Calculated properties

| Compound | Symmetry | Theory | Heat of formation [eV/atom] | measured |
|---|---|---|---|---|
| rubidium hydrogen sulfide | R3m | DFT (r2SCAN) | -0.90 | RbHS (R-3m): formation enthalpy -62.4 kcal/mol (298 K) |
| cesium lead fluoride Cs2PbF4 | Pbcn | DFT (r2SCAN) | -2.75 | - |
| GaSr2SiC6 | P-6m2 | DFT (r2SCAN) | -0.25 | - |
| LaRuSiH | P4/nmm | DFT (r2SCAN) | -0.86 | - |